Calculated properties

CH₆BF₄N₃ in R3m, rhombohedral was studied in rVV10, where its electron band mass equals 0.81 m₀.
Within DFT-LDA, AlScYLaO₆ in R3, rhombohedral is found to have a calculated band gap E_g of 4.49 eV.